HSE06 + spin-orbit coupling run on rhombohedral Sr6YScB6O18 in R-3, #148, holes (remark: The holes are so heavy that they may hop rather than move in bands, which the calculation assumes) finished: peak τ-scaled power factor σS²/τ at room temperature = 8.8 ×10¹⁰ W/(m K² s), peak τ-scaled power factor σS²/τ at 600 K = 8.6 ×10¹⁰ W/(m K² s), peak τ-scaled power factor σS²/τ at 900 K = 7.9 ×10¹⁰ W/(m K² s)
HSE06 + spin-orbit coupling run on monoclinic Ag3SbSe2S2 in C2, #5, electrons finished: peak τ-scaled power factor σS²/τ at room temperature = 1.8 ×10¹⁰ W/(m K² s), peak τ-scaled power factor σS²/τ at 600 K = 6.2 ×10¹⁰ W/(m K² s), peak τ-scaled power factor σS²/τ at 900 K = 14 ×10¹⁰ W/(m K² s)
r2SCAN + spin-orbit coupling run on orthorhombic WSr3N4 in Pmn21, #31, holes finished: peak τ-scaled power factor σS²/τ at room temperature = 7.2 ×10¹⁰ W/(m K² s), peak τ-scaled power factor σS²/τ at 600 K = 18 ×10¹⁰ W/(m K² s), peak τ-scaled power factor σS²/τ at 900 K = 23 ×10¹⁰ W/(m K² s)
r2SCAN + spin-orbit coupling run on hexagonal MgCaGe in P-62m, #189, electrons (remark: The undoped crystal's own electrons and holes change the coefficient by 10 μV/K or more up to 10¹⁸ per cm³ at 300 K, up to 10¹⁹ at 600 K and up to 10¹⁹ at 900 K, and the second set's often at heavier doping and lower temperature too. Those values hang on the gap, and on giving electrons and holes the same relaxation time. r2SCAN usually makes a gap too narrow. HSE06 gives these bands a gap of 0.24 eV) finished: peak relaxation-time-normalized power factor at room temperature with S at least 100 μV K⁻¹ in absolute value = 1.8 ×10¹⁰ W/(m K² s)
r2SCAN + spin-orbit coupling run on triclinic Na2PdSe2O8 in P-1, #2, holes (remark: The holes are so heavy that they may hop rather than move in bands, which the calculation assumes) finished: peak τ-scaled power factor σS²/τ at room temperature = 3.0 ×10¹⁰ W/(m K² s), peak τ-scaled power factor σS²/τ at 600 K = 1.9 ×10¹⁰ W/(m K² s), peak τ-scaled power factor σS²/τ at 900 K = 1.6 ×10¹⁰ W/(m K² s)
HSE06 + spin-orbit coupling run on orthorhombic PbGaO4B in Pnma, #62, holes finished: peak τ-scaled power factor σS²/τ at room temperature = 8.4 ×10¹⁰ W/(m K² s), peak τ-scaled power factor σS²/τ at 600 K = 19 ×10¹⁰ W/(m K² s), peak τ-scaled power factor σS²/τ at 900 K = 28 ×10¹⁰ W/(m K² s)
r2SCAN + spin-orbit coupling run on Rb2ThF6 in P-62m, electrons finished: peak τ-scaled power factor σS²/τ at room temperature = 3.4 ×10¹⁰ W/(m K² s), peak τ-scaled power factor σS²/τ at 600 K = 4.2 ×10¹⁰ W/(m K² s), peak τ-scaled power factor σS²/τ at 900 K = 4.4 ×10¹⁰ W/(m K² s)
r2SCAN + spin-orbit coupling run on monoclinic WLaBO6 in P21, #4, holes finished: peak τ-scaled power factor σS²/τ at room temperature = 19 ×10¹⁰ W/(m K² s), peak τ-scaled power factor σS²/τ at 600 K = 35 ×10¹⁰ W/(m K² s), peak τ-scaled power factor σS²/τ at 900 K = 41 ×10¹⁰ W/(m K² s)